First-principles data

Task: estimate the HSE06 ΔSCF on r2SCAN+rVV10 geometries result for a surface Hf atom (bonded to 6 O, and to F of the adsorbate; 1.5 Å below the adsorbate-free surface's top heavy atom; one of 3 alike) beside the adsorbed product of the step O-H* + MoF6 → O-MoF5* + HF on hydroxylated monoclinic HfO2(-111), with 2.3 terminal OH and 2.3 bridging OH per nm² (coverage 0.76 per nm²) (remark: its lab check passed, but had no case like this; its calibration, in a metal, may not carry over; the product may have lower forms; less sure for a transition metal in a compound).
Answer: Hf 4f7/2 BE (vs. E_vac of the adsorbate-free surface, one-point calibration to experiment) 21.68 eV

Task: estimate the r2SCAN ΔSCF on r2SCAN+rVV10 geometries result for a Hf atom (in CHCl2HfO2; bonded to 2 O and 2 Cl, and to 2 O of the surface) of the adsorbed product of the step O-HfCl3* + HCOOH → O-HfCl2(O2CH)* + HCl (earlier: HfCl4 binds at O-H and loses Cl as HCl) on silanol-terminated SiO2 (α-cristobalite, (101) face) with 4.9 single ≡Si–OH sites per nm² (coverage 0.61 per nm²) (remark: its lab check passed, but had no case like this; its calibration, in a metal, may not carry over; the product may have lower forms; less sure for a transition metal in a compound).
Answer: Hf 4f7/2 BE (vs. E_vac of the adsorbate-free surface, one-point calibration to experiment) 23.38 eV